W2N3 (P63/mmc), +2.4% uniaxial strain along [0001] | HISS+SOC | density of states N(E) averaged over approximately E_F ± 0.2 eV 0.272 states/eV per atom
monoclinic AuSi4Sb2 (No. 12) | r2SCAN | a-axis lattice constant 13.85 Å | b lattice parameter 3.801 Å | lattice constant c 6.319 Å | crystal density 6.035 g/cc | nearest-neighbor distance averaged over all atoms 2.501 Å | β angle of the conventional unit cell 113.8 degrees